ordered Mg0.5Zn0.5O (space group R-3m, no. 166), +2.4% biaxial strain in the (0001) plane, other dimensions held / PBE+D3 / calculated band gap 2.10 eV [lab value: Mg0.5Zn0.5O (alloy): band gap 4.5 eV (film, metastable solid solution)]
AsNb3P2 (space group Cm, no. 8), +3% biaxial strain in the (001) plane / DFT (PBEsol) / D(E) averaged from about 0.4 eV below to about 0.4 eV above E_F 0.295 states/eV per atom / total energy per atom referenced to zero strain 25.96 meV atom⁻¹ / average in-plane stress (tensile positive) 8.684 GPa